First-principles data

| Formula | Symmetry | System | Theory | Formation energy [eV] |
|---|---|---|---|---|
| tetragonal RuCuAl<sub>4</sub> | I422, tetragonal | neutral H in an interstitial position (H<sub>i</sub>), 24-atom supercell, referenced to the pure elements | DFT-PBEsol | 0.16 |
| trigonal SnSi<sub>2</sub> | P3m1, trigonal | neutral Sn-site vacancy (V<sub>Sn</sub>) (site 1 of 4), tin-rich, 36 atoms/cell | DFT-PBEsol | 2.23 |